First-principles data

| formula | space group | case | method | remark | ΔHf [eV/atom] | observed |
|---|---|---|---|---|---|---|
| Cd₃Hg₂Se₃Te₂ | R3m, rhombohedral | - | mBEEF | doubtful: it includes the strain energy of another functional's geometry | -0.45 | - |
| PbIn2Se2Te2 | I-4m2 | - | WC | doubtful: it includes the strain energy of another functional's geometry | -0.22 | - |
| CuSrGe₃ | I4mm, tetragonal | - | DFT-PBEsol | - | -0.39 | - |
| NbHfSrLiO₆ | F4̄3m, cubic | - | SCAN | - | -3.22 | - |
| IrSr₃C₃P₂N | Pm, monoclinic | - | AM05 | doubtful: it includes the strain energy of another functional's geometry | -0.31 | - |
| AuIn₅Sb₆ | C222, orthorhombic | - | WC | doubtful: it includes the strain energy of another functional's geometry | 0.03 | - |
| Ni₅PdPtFe | P4/mmm, tetragonal | - | PET-OMat-S (machine-learned potential) | - | -0.05 | - |
| Zn₂AgMgSe₄ | P1, triclinic | - | DFT (r2SCAN) | - | -0.73 | - |
| AlCu₄Ti₅ | P4/mmm, tetragonal | - | DFT (r2SCAN) | - | -0.13 | - |
| Ir₂PdCu₃Fe₆ | P4/mmm, tetragonal | - | PET-OMat-S (machine-learned potential) | - | 0.07 | - |
| Sr2Zr3O8 | C2/m | - | hybrid DFT (HSE06) | - | -3.42 | - |
| Al₅BNP₃As₂ | Pm, monoclinic | - | PET-OMAD-S (machine-learned potential) | - | -0.40 | - |
| RhBaO₆Cl | P312, trigonal | - | DFT (r2SCAN) | doubtful: two programs disagree under PBEsol | -0.78 | - |
| Mo₂Zr₃HfSi₄ | Imma, orthorhombic | - | DFT (r2SCAN) | - | -0.84 | - |
| In₂PdAu | P3m1, trigonal | - | DFT-PBEsol | - | -0.10 | - |
| TiSeSN₃Cl₂ | P1̄, triclinic | - | rev-vdW-DF2 | - | -0.44 | - |
| Mo₃Ge | P6₃/mmc, hexagonal | - | DFT-PBEsol | - | -0.01 | Mo3Ge (Pm-3n): formation enthalpy = -21 kJ/mol |
| ordered W₀.₅Mo₀.₅O₃ | P4/mmm, tetragonal | - | DFT (r2SCAN) | - | -2.14 | - |
| Cd2Hg3Se2TeS2 | Pm | - | SOGGA | - | -0.27 | - |
| UCa₂As₂O₁₀ | C2/m, monoclinic | - | hybrid DFT (HSE06) | - | -2.39 | - |
| ZrGa2-type Al₂Ti | - | - | optB86b-vdW | doubtful: it includes the strain energy of another functional's geometry | -0.44 | - |
| SrO4 | C2/c | - | DFT-PBEsol | - | -1.12 | - |
| SnSTe | Cm | - | r2SCAN+rVV10 | - | -0.19 | - |
| cadmium indium oxide | P4̄2m, tetragonal | - | hybrid DFT (HSE06) | - | -1.26 | - |
| CdCoSc₃ | P6₃/mmc, hexagonal | - | vdW-DF-cx | doubtful: it includes the strain energy of another functional's geometry | -0.22 | - |
| hafnium pentatelluride | Cmcm, orthorhombic | - | r2SCAN+rVV10 | - | -0.50 | - |
| Mn₃Nb₂Ta | I4/mmm, tetragonal | - | BEEF-vdW | - | -0.20 | - |
| AgRbCs₄O₂Se | P4/mmm, tetragonal | - | SevenNet-l3i5 (machine-learned potential) | - | -0.97 | - |
| AcLaBa₂O₄Cl₂ | Amm2, orthorhombic | - | DFT (r2SCAN) | - | -3.25 | - |
| MnGaLi₂Se₄ | P2/m, monoclinic | FM ordering | DFT (r2SCAN) | doubtful: it includes the strain energy of another functional's geometry | -0.94 | - |
| Pt₅Mo | P6̄2m, hexagonal | - | hybrid DFT (HSE06) | doubtful: it includes the strain energy of another functional's geometry | -0.19 | - |
| SnCd₂GeP₃As | Pc, monoclinic | - | DFT (r2SCAN) | - | -0.11 | - |